Computed values

Task: estimate the r2SCAN+rVV10 result for amorphous Si30Zr27Hf24Al19 oxynitride with 31% N (remark: a learned potential made the glass).
Answer: mean Born effective charge (BEC) on aluminum atoms 2.88 e, mean Born effective charge (BEC) on hafnium atoms 4.71 e, mean Born effective charge (BEC) on nitrogen atoms -2.71 e, mean Born effective charge (BEC) on oxygen atoms -2.29 e, mean Born effective charge (BEC) on silicon atoms 3.37 e and mean Born effective charge (BEC) on zirconium atoms 4.82 e

Task: estimate the r2SCAN+rVV10 result for amorphous Zr36Hf26Nb23Al15 oxide (remark: a learned potential made the glass).
Answer: mean Born effective charge (BEC) on aluminum atoms 3.15 e, mean Born effective charge (BEC) on hafnium atoms 5.12 e, mean Born effective charge (BEC) on niobium atoms 5.89 e, mean Born effective charge (BEC) on oxygen atoms -2.45 e and mean Born effective charge (BEC) on zirconium atoms 5.13 e

Q: What does r2SCAN+rVV10 give for non-crystalline As25.7Ge4.3Pb11.4Se58.6 (remark: a learned potential made the glass)?
A: The mean Born effective charge (BEC) on arsenic atoms is 1.83 e, the mean Born effective charge (BEC) on germanium atoms is 2.63 e, the mean Born effective charge (BEC) on lead atoms is 3.36 e and the mean Born effective charge (BEC) on selenium atoms is -1.65 e.

Task: estimate the r2SCAN+rVV10 result for non-crystalline 73Ta2O5–27La2O3 (mol%) (remark: a learned potential made the glass).
Answer: mean Born effective charge (BEC) on lanthanum atoms 4.43 e, mean Born effective charge (BEC) on oxygen atoms -2.41 e and mean Born effective charge (BEC) on tantalum atoms 5.71 e

Q: What does r2SCAN+rVV10 give for amorphous Al67Si33 oxide (remark: a learned potential made the glass)?
A: The mean Born effective charge (BEC) on aluminum atoms is 2.76 e, the mean Born effective charge (BEC) on oxygen atoms is -1.73 e and the mean Born effective charge (BEC) on silicon atoms is 3.13 e.

Q: What does r2SCAN+rVV10 give for non-crystalline 54In2O3–41.3SiO2–4.8Al2O3 (mol%) (remark: a learned potential made the glass)?
A: The mean Born effective charge (BEC) on aluminum atoms is 2.81 e, the mean Born effective charge (BEC) on indium atoms is 3.25 e, the mean Born effective charge (BEC) on oxygen atoms is -1.97 e and the mean Born effective charge (BEC) on silicon atoms is 3.22 e.

Q: What does r2SCAN+rVV10 give for non-crystalline 60SnO2–28.9MgO–11.1Ga2O3 (mol%) (remark: a learned potential made the glass)?
A: The mean Born effective charge (BEC) on gallium atoms is 2.98 e, the mean Born effective charge (BEC) on magnesium atoms is 2.15 e, the mean Born effective charge (BEC) on oxygen atoms is -2.01 e and the mean Born effective charge (BEC) on tin atoms is 3.97 e.

Task: estimate the r2SCAN+rVV10 result for non-crystalline B37H30N25C8 (ρ = 2.038 g/cm³) (remark: a learned potential made the glass).
Answer: mean Born effective charge (BEC) on boron atoms 1.63 e, mean Born effective charge (BEC) on carbon atoms -1.17 e, mean Born effective charge (BEC) on hydrogen atoms -0.02 e and mean Born effective charge (BEC) on nitrogen atoms -2.01 e